Calculated properties

Task: estimate the DFT-r2SCAN result for an O atom (bonded to 1 Ga and 3 Zn at 1.93 to 2.02 Å) in low-density a-InGaZnO4 (ρ = 5.53 g/cm³) (pristine structure from quench run 7) (remark: such values missed their lab check; a learned potential made the glass).
Answer: ¹⁷O QCC (C_Q) 2.21 MHz and electric field gradient asymmetry parameter 0.41